Compound  System  Method  Spin population summed over all Ca atoms [electrons]  Spin population summed over all F atoms [electrons]  Spin population summed over all O atoms [electrons]  Spin population summed over all Y atoms [electrons]
bixbyite yttrium oxide  substitutional F impurity at the O site complexed with a substitutional Ca impurity at the Y site (F_O–Ca_Y), +1 charge state, spin-1/2, at the Y site with 6 O neighbors at an average distance of 2.28 Å, near-C1 symmetry  PBEsol on HSE06 geometries  0.00  0.00  1.02  -0.02